Compound & Space group & System & Method & Remark & Result \\
\hline
Pb2ZrGeO6 & R3m & - & r2SCAN & - & bulk modulus 154 GPa \\
WMoN & P-421m & - & PBEsol & - & density 13.78 g/cm³; energy above competing phases 57 meV/atom; states at Fermi level 0.37 per eV per atom \\
NdO(OH) & P21 & - & HSE06 & 4f levels left out & theoretical band gap 5.49 eV \\
CuZn2Au3Si2Te8 & P-4 & temperature: 600, bands: hse06, carriers: holes, doping: 19 & AMSET without the carriers' screening of phonons (r2SCAN's bands fitted to HSE06's, with spin-orbit coupling) & - & mobility of holes at 600 K by AMSET 57 cm²/(V s); mobility of holes at 600 K by AMSET along the second-best axis 55 cm²/(V s); share of polar phonons in the pure crystal's scattering of holes at 600 K 95 %; rate at which polar phonons scatter holes in the pure crystal at 600 K 57.8 per ps; mobility with 10¹⁹ holes per cm³ at 600 K by AMSET 49 cm²/(V s); conductivity with 10¹⁹ holes per cm³ at 600 K by AMSET 78 S/cm \\
AuAsTe & C2/c & temperature: 300 & r2SCAN+rVV10 & - & lattice thermal conductivity in its best direction at 300 K by the Boltzmann equation in r2SCAN 4.98 W/(m K); mean lattice thermal conductivity with one isotope of each element at 300 K by the Boltzmann equation in r2SCAN 3.73 W/(m K); share of the heat-carrying phonons' scattering that is by four-phonon collisions at 300 K by the Boltzmann equation in r2SCAN 8.7 %; free path beyond which half of the heat is carried at 300 K by the Boltzmann equation in r2SCAN 44.2 nm; lattice thermal conductivity along a at 300 K by the Boltzmann equation in r2SCAN 4.54 W/(m K); lattice thermal conductivity along b at 300 K by the Boltzmann equation in r2SCAN 1.88 W/(m K) \\
Ba2AuSn16 & C2/m & - & r2SCAN & - & density 5.64 g/cm³; cohesive energy 3.35 eV/atom; states at Fermi level 0.167 per eV per atom \\
Ag2Cd2GaAsTe6 & Cm & - & r2SCAN & - & shear modulus 12 GPa; Young's modulus 31 GPa \\
GaVO3 & P-1 & temperature: 300 & HSE06 & - & share of the heat-carrying phonons' scattering that is by four-phonon collisions at 300 K by the Boltzmann equation in HSE06 3.7 %; free path beyond which half of the heat is carried at 300 K by the Boltzmann equation in HSE06 67.0 nm \\
MgGaSiN3 & Cc & - & an optimally tuned hybrid with spin-orbit coupling & - & theoretical band gap 5.59 eV \\
AgAuO3 & C2 & - & r2SCAN+rVV10 & - & bulk modulus 107 GPa \\
Zn4SeS3 & P63mc & - & r2SCAN & - & formation energy -0.94 eV/atom \\
Sc2SCl2 & P-3m1 & - & r2SCAN & - & shear modulus 12 GPa; Young's modulus 32 GPa \\